compound, symmetry, system, functional, shortest phosphorus-rhodium distance [Å], distance from P to the nearest ideal Rh lattice site [Å]
cubic Rh, "Fm-3m, #225", "P interstitial, lowest-energy site, P coordinated by 6 Rh", DFT-r2SCAN, 2.16, 1.90